We ran PBE+D4 on Zn<sub>2</sub>SiO<sub>4</sub> [Pbam] (remark: doubtful: it includes the strain energy of another functional's geometry) and found that its formation energy from the elements is -1.96 eV atom⁻¹. In the lab, Zn2SiO4 (willemite, R-3) shows a formation enthalpy of -1636.5 kJ/mol (298 K).
We ran GGA-PBE on V<sub>4</sub>Co<sub>4</sub>SnSi<sub>3</sub> [P-43m] and found that its formation energy from the elements is -0.42 eV atom⁻¹.
We ran LDA on Hf<sub>2</sub>ZrC<sub>3</sub> [P2<sub>1</sub>/m] (remark: doubtful: it includes the strain energy of another functional's geometry) and found that its formation energy from the elements is -0.98 eV atom⁻¹.
We ran r²SCAN+D3(BJ) on Ta<sub>7</sub>NbC<sub>8</sub> [C2/m] (remark: doubtful: it includes the strain energy of another functional's geometry) and found that its formation energy from the elements is -0.75 eV atom⁻¹.